Q: What does hybrid DFT (HSE06) give for the (010) face of AlIn2F6 (C2/m) (thickness t = 3.6 Å)?
A: The electronic density of states near the Fermi level (within about 0.2 eV) is 0.052 states/eV per atom.

Q: What does r2SCAN+rVV10 give for a sheet of FeCoPI (Pmm2) (2 layers)?
A: The electronic density of states near the Fermi level (within about 0.2 eV) is 0.542 states/eV per atom.

Q: What does DFT (r2SCAN) give for the (001) face of Al2ZnAu8 (P-1) (thickness t = 13.2 Å)?
A: The electronic density of states near the Fermi level (within about 0.2 eV) is 0.312 states/eV per atom.

Task: estimate the DFT-PBEsol result for the (010) face of Al2Fe3 (Fdd2) (thickness t = 6.1 Å) (remark: doubtful: the cells may differ in a second way, such as a distortion that only some of them made, so their differences needn't come from the stated change).
Answer: electronic density of states near the Fermi level (within about 0.2 eV) 0.923 states/eV per atom, spin polarization near the Fermi level -23.70 % and maximum site-projected spin moment 2.143 Bohr magnetons

Q: What does WC give for the (110) face of Au2YMg (P4/mmm) (thickness t = 7.2 Å)?
A: The electronic density of states near the Fermi level (within about 0.2 eV) is 0.583 states/eV per atom.

Q: What does DFT-PBEsol give for ScYCS (P63mc)?
A: The electronic density of states near the Fermi level (within about 0.2 eV) is 0.064 states/eV per atom, the Hill shear modulus is 83.07 GPa, the isotropic Young's modulus in the Voigt–Reuss–Hill (VRH) scheme is 203.1 GPa, the elastic stiffness constant C11 is 224.7 GPa, the elastic stiffness constant C12 is 72.50 GPa and the elastic stiffness constant C13 is 61.59 GPa.

Q: What does DFT-PBEsol give for the (110) face of IrFeTiHf (F-43m) (thickness t = 4.4 Å)?
A: The electronic density of states near the Fermi level (within about 0.2 eV) is 0.889 states/eV per atom and the maximum site-projected spin moment is 0.000 Bohr magnetons.

Q: What does hybrid DFT (HSE06) give for Pd2PtCo3 (C2/m)?
A: The electronic density of states near the Fermi level (within about 0.2 eV) is 0.253 states/eV per atom, the spin polarization near the Fermi level is -9.93 % and the maximum site-projected spin moment is 2.354 Bohr magnetons.